At the PBEsol on HSE06 geometries level, the V<sub>N</sub>–C<sub>N</sub> center in beta-silicon nitride (charge -1, spin 1/2, on the N site with 3 Si at a mean 1.73 Å and the N site with 3 Si at a mean 1.74 Å, about Cs symmetry, nucleus: N with 3 Si at 1.72 to 1.75 Å, 1.75 Å from the atom with the most spin, mean of 2 alike) shows a ¹⁴N isotropic hyperfine coupling constant of 12.2 MHz, a dipolar hyperfine coupling T of ¹⁴N (A∥ = A<sub>iso</sub> + 2T) of 1.75 MHz, an e²Qq/h (¹⁴N) of -2.27 MHz and a Voronoi spin population of the atom of 0.036 electrons.